Calculated properties

We ran HSE06 (partly with r2SCAN force constants) + T-matrix and Boltzmann transport on vanadium replacing Zn in ZnO (1 × 10^20 defects per cm^3, each with charge +1 and 2 unpaired electrons, no phonon scattering by free carriers) (remark: the same calculation in r2SCAN missed its lab check on dopants that give free carriers; the defect's scattering is probably a little low; leaves out scattering by the defect's spin or reorientation; the longest shear waves are probably too slow) and found that its average phonon-defect relaxation rate 1/τ at 0.5 THz, force-constant change only is 0.0090 ns⁻¹ and its average phonon-defect relaxation rate 1/τ at 1 THz, force-constant change only is 0.096 ns⁻¹. When gaseous YH(NHMe)2 (name: hydridobis(methylamido)yttrium) is calculated with binary-encounter-Bethe (BEB) theory on G0W0 levels//ωB97X-D3(BJ) (remark: not checked against measurements), the rate coefficient for ionization by electron impact (Maxwell–Boltzmann distribution, k_BT_e = 2 eV) is 1e-15 m³/s, the rate coefficient for ionization by electron impact (Maxwell–Boltzmann distribution, k_BT_e = 3 eV) is 6.3e-15 m³/s, the rate coefficient for ionization by electron impact (Maxwell–Boltzmann distribution, k_BT_e = 5 eV) is 3.3e-14 m³/s and the rate coefficient for ionization by electron impact (Maxwell–Boltzmann distribution, k_BT_e = 10 eV) is 1.4e-13 m³/s. When Ce-substituted Pbca HfO2 (antipolar orthorhombic), Ce/(all cations) = 12.5% (in-plane lattice fixed to the polar phase's (001) plane at -2% biaxial strain, most stable orientation of this phase, one Hf28Ce4O64 special quasirandom structure) is calculated with r2SCAN+rVV10, the mean net Bader charge of Ce is 2.41 e, the mean net Bader charge of Hf is 2.73 e and the mean net Bader charge of O is -1.34 e. When vacancy-mediated Li diffusion in orthorhombic ZrSi2 (Cmcm) (on Si's site, paired with a Si vacancy, axes c < a < b, rich limits from the pure elements or spontaneous vacancy formation, competing phases ignored) is calculated with PBEsol on r2SCAN geometries (remark: the same calculation in r2SCAN missed its lab check; diffusion in real samples may be far faster), the Zr-rich activation energy for diffusion via equilibrium vacancies is 1.37 eV and the Si-rich activation energy for diffusion via equilibrium vacancies is 2.51 eV. We ran rev-vdW-DF2 on CoCp2 adsorbed on Co/Si-terminated CoSi(100) precovered with 6.4 Cl per nm² (1.56 nm² cell) (remark: this method missed its lab check on clean surfaces; includes a transfer of charge that depends on the cell, and is probably overstated) and found that its chemisorption or physisorption energy (negative if bound) is -2.21 eV. When the Y_Zr–V_O complex in ZrHfO4 (Pc) (polar orthorhombic phase, Hf and Zr in alternate (001) planes, charge +2, spin 1/2, on the O site with 1 Hf and 2 Zr at a mean 2.11 Å, about C1 symmetry, nucleus: O with 2 Hf at 2.06 to 2.34 Å, 1 Zr at 2.18 Å and 1 O at 2.30 Å, 2.3 Å from the atom with the most spin) is calculated with PBEsol on HSE06 geometries, the ¹⁷O Fermi contact term is -27.0 MHz, the ¹⁷O dipolar hyperfine coupling T (A∥ = a_iso + 2T) is -54.7 MHz, the ¹⁷O CQ is -5.24 MHz and the atomic spin population (Voronoi partitioning) is 0.354 electrons. We ran DFT-HSE06 on the Ca_Ga–Mg_Ga complex in GaN (net charge 0, spin quantum number 1, approx. C1 local symmetry) and found that its N↑ − N↓ summed over all Ca atoms is 0.09 electrons, its N↑ − N↓ summed over all Ga atoms is -0.04 electrons, its N↑ − N↓ summed over all Mg atoms is 0.00 electrons and its N↑ − N↓ summed over all N atoms is 1.95 electrons. We ran rev-vdW-DF2 on CCF3* → CCF2* + F* on Ir(100) (remark: not checked against measurements) and found that its energy of reaction with all species adsorbed separately is 0.27 eV. When a bilayer of H-WSTe (Te-W-S from the bottom) on H-WSTe (S-W-Te from the bottom) with its upper layer shifted 5/6 of the cell's long diagonal from AbA AcA stacking (sites lettered from the bottom, anions in capitals, AbA BaB is at 1/3) is calculated with r2SCAN+rVV10 (remark: not checked against measurements), the energy difference ΔE with respect to the AbA BaB stacking order is 59.93 meV per unit cell and the perpendicular distance between facing atomic planes of neighbouring layers is 4.059 Å. We ran HISS on aluminum on the hafnium site near the interface of a-HfO2 on a-Al2O3 (6-coordinated site (all O) in amorphous HfO2, 5.5 Å away from interface 2) (remark: one site in one model; shallow levels aren't counted) and found that its stable charge state at the VBM of amorphous HfO2 is 1 e and its stable charge state at the CBM of amorphous HfO2 is -1 e. We ran r2SCAN+rVV10 on a shorted capacitor of polar (Pca21) Hf0.5Zr0.5O2 (111) between Pt(111) electrodes (6 cation planes thick, ordered alloy, fcc Pt strained to fit the film, abrupt single-domain model, polarization counted from cubic fluorite, with Nb in place of all the outermost cations and 1/2 O added for each outermost cation at its top interface, polarized away from the top interface, at the interface that the polarization points toward) (remark: not checked against measurements; an electrode reconstructed) and found that its Zr(film)–Pt(electrode) contacts per unit interface area is 13.3 per nm², its minimum distance between Zr in the film and Pt in the electrode is 2.87 Å and its ⟨d⟩ of Zr(film)–Pt(electrode) contacts is 3.24 Å. When the aqueous cleavage of the W-O bond of WO2(OH)-OWO2OH (a cluster model of WO3) by two HF (3 further explicit waters, etchant at 1 mol/L, its parts already together, a path on which the metal first binds the new group) is calculated with ωB97M-V/SMD//B3LYP-D4 (remark: this method missed its lab check; includes the metal's uptake of water; the metal may hold too few waters; forms with a further bridge, which can be much lower, were left out), the relative free energy of the product complex (PC) at 25 °C, with the sum of the isolated reactants set to zero is -51.2 kJ/mol. We ran DFT-HSE06 on the Cl_O–Sc_Zr complex in monoclinic ZrO2 (P21/c) (charge +1, spin 1/2, on the O site with 3 Zr at a mean 2.09 Å, about C1 symmetry, nucleus: O with 3 Zr at 2.04 to 2.17 Å, 2.65 Å from the atom with the most spin) (remark: this charge is never the stable one) and found that its smallest-magnitude principal value of the ¹⁷O hyperfine tensor is -0.54 MHz, its oxygen-17 hyperfine interaction tensor eigenvalue with the middle absolute value is -0.84 MHz, its largest-magnitude principal value of the ¹⁷O hyperfine tensor is -26.0 MHz and its core spin-polarisation contribution to A_iso(¹⁷O) is 7.03 MHz. We ran DFT-r2SCAN on cleavage fracture on a (0001) plane decorated with Fe_Ru substitutional defects in hexagonal Ru (P63/mmc) (1 Fe per 4 primitive in-plane unit cells (planar density 3.95 × 10¹⁴ cm⁻²), electrically neutral cell, fracture plane between layers initially 2.13 Å apart) and found that its unrelaxed E_sep (opening δ = 2.2 Å) is 5.070 J/m^2 and its rigid separation energy in the large-separation limit is 5.571 J/m^2. We ran DFT-PBEsol on polar orthorhombic (Pca21) Hf0.25Zr0.75O2 with Mg on 3.12% of the cation sites and compensating vacancies on 1.56% of the O sites (stress-free, one quasi-random Zr24Hf7MgO63 cell) (remark: not checked against measurements) and found that its B_VRH is 204 GPa and its polycrystalline shear modulus in the Hill approximation is 99 GPa. When the Na_Mg–Ti_Mg complex in MgO (charge 0, spin 1/2, about Cs symmetry, nucleus: Na with 6 O at 2.19 to 2.24 Å, part of the defect, 2.97 Å from the atom with the most spin) is calculated with r2SCAN on HSE06 geometries (remark: the isotropic part lacks core polarization), the isotropic part of the sodium-23 hyperfine tensor is -0.28 MHz and the axial component (A∥ − A_iso)/2 of the sodium-23 hyperfine tensor is 0.78 MHz. We ran TASK on r2SCAN geometries on AlAs (F-43m) with Be on 3.12% of the Al sites (6.8×10²⁰ cm⁻³) (periodic array of neutral dopants, at the undoped r2SCAN lattice, no spin-orbit coupling) (remark: not checked against measurements) and found that its VBM position above EF is 0.142 eV and its conduction band edge energy measured from the Fermi level is 2.571 eV. When vacancy-mediated Ag diffusion in hexagonal Ti3SiC2 (P63/mmc) (substituting for Si, as a complex with a vacant Si site) is calculated with PBEsol on r2SCAN geometries (remark: the same calculation in r2SCAN missed its lab check), the Q at fixed vacancy concentration is 0.72 eV. When a shorted capacitor of polar (Pca21) Hf0.5Zr0.5O2 (001) between Ti-ended TiN(111) electrodes (8 cation planes thick, ordered alloy, rock-salt TiN strained to fit the film, abrupt single-domain model, polarization counted from cubic fluorite, with Nb in place of the metal of the electrode's first plane at its top interface, polarized toward the top interface) is calculated with RPBE on r2SCAN+rVV10 geometries (remark: not checked against measurements; the reference film became distorted at an interface), the change in the top-interface n-type Schottky barrier height relative to the unmodified interface is 1.34 eV. We ran RPBE//rev-vdW-DF2 on the reaction Si2H6* → SiH3SiH2* + H* on Si-terminated tetragonal MoSi2(112) precovered with 4.0 PF3 per nm² (supercell area of 1.24 nm²) (remark: the surface itself rearranges; the layer rearranges into a lower form than its reference; an adsorbed state may be short-lived; the layer has a lower arrangement that the search missed; counts from the reactant's rearranged layer; the top may be too high, as its layer is in a higher form than the reactant's; the search may have missed a lower arrangement of the layer; the reactant is unbound in this method, so this means little) and found that its reaction barrier measured from the adsorbed reactant is 0.66 eV. We ran DFT-r2SCAN on an O atom (bonded to 2 In and 2 Ga; 2.54 Å from the defect) at an O vacancy holding one H (charge -1; as H on metal; the missing O was bonded to 2 In and 2 Ga; nearest metals In at 1.6 Å, In at 2.0 Å, Ga at 2.2 Å, Ga at 3.0 Å and Ga at 3.3 Å) in a-InGaO (In:Ga = 2:1) (remark: such values missed their lab check; a learned potential made the glass; it may ionize in a larger cell; metals trap two of the electrons, and in HSE06 such forms are almost never as stable as charge +1; includes a lasting rearrangement of the glass) and found that its C_Q(¹⁷O) is 1.17 MHz and its electric field gradient asymmetry parameter is 0.24. When an N atom (in C6H14N; bonded to 2 C, and to 2 Co of the surface) of the adsorbed product of the step SiH3(NiPr2) → SiH3* + NiPr2* on pristine Co(0001) (θ = 1.19 nm⁻²) is calculated with r2SCAN ΔSCF on r2SCAN+rVV10 geometries (remark: its lab check passed, but had no case like this; the product may have lower forms), the binding energy of the N 1s photoemission line (zero at the Fermi level, calibrated using one measured line) is 397.55 eV. We ran DFT-PBEsol on a single Sb adatom at an A step (with a square microfacet) of Hf(0001) (remark: the same calculation in r2SCAN+rVV10 missed its lab check on barriers) and found that its terrace hopping barrier, upper terrace is 0.062 eV, its diffusion barrier for hopping along the lower step edge is 0.318 eV, its energy barrier for an adatom at the upper step edge to hop down to the lower terrace is 0.817 eV, its step-edge (Ehrlich–Schwoebel) barrier for interlayer hopping, descent saddle minus terrace saddle is 0.863 eV, its Ea for step descent by exchange (initial state at the upper step edge) is 0.238 eV and its Ehrlich–Schwöbel barrier via atomic exchange (saddle-point energy at the step minus that on the terrace) is 0.285 eV. We ran rev-vdW-DF2//r2SCAN+rVV10 on the reaction S-H* + AlMe3 → S-AlMe2* + CH4 (first ligand exchange) on zinc-blende ZnS(110), with one H2S for each top Zn, a third of them split into SH and H (1.22 nm² cell) (remark: r2SCAN+rVV10 missed its lab check on barriers; the reference surface relaxed to a lower form) and found that its Ea from the adsorbed state is 0.27 eV, its transition-state energy relative to the separated reactants is -0.59 eV and its energy barrier of the reverse surface reaction, from adsorbed products is 1.91 eV. We ran HSE06 on r2SCAN geometries on an In atom (bonded to 6 O; 3.22 Å from the defect) at interstitial H (charge -1; as a hydroxyl; nearest metals In at 2.4 Å, In at 2.6 Å, Zn at 2.6 Å, Zn at 2.8 Å and Ga at 2.9 Å) in amorphous InGaZnO4 generated with a cooling rate of 270 K/ps (remark: such values missed their lab check, which had only other elements; a learned potential made the glass; it may ionize in a larger cell; metals trap two of the electrons, and in HSE06 such forms are almost never as stable as charge +1; includes a lasting rearrangement of the glass) and found that its C_Q (e²qQ/h) of ¹¹⁵In is 291 MHz. When the •Si≡C3 defect near the SiO2/4H-SiC(11-20) interface (0.8 Å into the 4H-SiC from interface 1, total charge 0, reaction: Si-H + H2O → Si-OH + H2) is calculated with RPBE (remark: one path at one site in one model; more than one step, with one saddle converged; the products have a lower arrangement; not checked against measurements), the activation energy of the reverse reaction is 0.30 eV. We ran transition-state theory on RPBE with r2SCAN+rVV10's prefactor on a single Mn adatom on Au(111) under 3% of biaxial tension (remark: not checked against measurements; the prefactor is assumed, and may be tenfold off; only a scale, as the barrier is under 3 kT) and found that its single-path rate of place exchange between adatom and surface atom at 25 °C is 5.8e+11 s⁻¹, its single-path rate of place exchange between adatom and surface atom at 100 °C is 8.1e+11 s⁻¹, its single-path rate of place exchange between adatom and surface atom at 250 °C is 1.2e+12 s⁻¹ and its single-path rate of place exchange between adatom and surface atom at 400 °C is 1.5e+12 s⁻¹. We ran r2SCAN+rVV10 + harmonic transition-state theory on rescaled rev-vdW-DF2 geometries and vibrations on outward diffusion of P at the Si-terminated IrSi(011) surface (axes b < a < c, 1.3 P atoms/nm², from its most stable site up to 2.15 Å deep to that on the surface) (remark: not checked against measurements; a host atom moved far off its site; metastable, as a structure with a displaced host atom lies over 1 eV lower; a lower route may have been missed; the saddle leads to a state with a displaced host atom) and found that its base-10 logarithm of the rate constant in s⁻¹ at 200 °C is 10.4, its base-10 logarithm of the rate constant in s⁻¹ at 300 °C is 10.8 and its base-10 logarithm of the rate constant in s⁻¹ at 400 °C is 11.2. We ran DFT-r2SCAN on substitutional P on the Si site with added H near the SiO2/Si(001) interface (2.7 angstroms inside the silicon from interface 1) (remark: one site in one model; includes a wider rearrangement of the stack; its depth differs with its charge; not checked against measurements) and found that its dissociation energy for release of a free H atom, defect charge q = +1 in both initial and final states is 0.90 eV. When a Ge dangling bond (backed by two Si and one Ge) (charge 0; spin moment 1 μB; 0.9 Å into the Si0.25Ge0.75 from the interface; nearest its centre are Ge at 0.0 Å, Si at 2.4 Å and Si at 2.4 Å) in a stack of SiO2 on relaxed Si0.25Ge0.75(001) is calculated with PBEsol on HSE06 geometries (remark: atoms' shifts narrowly missed their lab check; one small model of the interface; the alloy is an ordered stand-in), the O 1s ΔBE due to the defect (initial state, single atom, r = 3.7 Å from the defect centre) is -0.01 eV, the Si 2p ΔBE due to the defect (initial state, single atom, r = 3.8 Å from the defect centre) is 0.00 eV, the initial-state contribution to the defect-induced Ge 2p binding-energy shift ΔEB, averaged over 2 atoms at a distance of 3.9 Å from the defect center is -0.01 eV, the Si 2p ΔBE due to the defect (initial state, single atom, r = 3.9 Å from the defect centre) is 0.00 eV, the Ge 2p ΔBE due to the defect (initial state, single atom, r = 4.0 Å from the defect centre) is 0.00 eV and the Ge 2p ΔBE due to the defect (initial state, single atom, r = 4.1 Å from the defect centre) is 0.01 eV. When gaseous Cr(CO)4(CNMe)⁺ (quartet, cation of: tetracarbonyl(methyl isocyanide)chromium) is calculated with ωB97X-D3(BJ) (remark: a ground state's spin is unsure), the energy of zero-point vibrations is 2.163 eV. When an O atom (bonded to 1 Ga and 3 Zn; 3.49 Å from the defect) at interstitial H (charge -1; as H on metal; nearest metals Zn at 1.7 Å, Zn at 2.0 Å, Zn at 2.4 Å, Zn at 2.5 Å and Zn at 2.9 Å) in a-GaZnO (Ga:Zn = 1:5) is calculated with DFT-r2SCAN (remark: not checked against measurements; a learned potential made the glass; usually not the lowest form at this charge; without the cell's charged background, about 0.2 eV higher per unit of positive charge; with the core hole its sign may differ), the initial-state O 1s core-level binding energy shift relative to the O average in the defect-free film is 0.49 eV and the initial-state oxygen 1s core-electron binding energy minus that of the same atom without the defect is -0.06 eV.